{"compound": "monoclinic SnPtS2Te2", "space_group": "Cm, No. 8", "method": "PET-MAD-S 1.6 (machine-learned potential)", "E_f [eV/atom]": -0.4}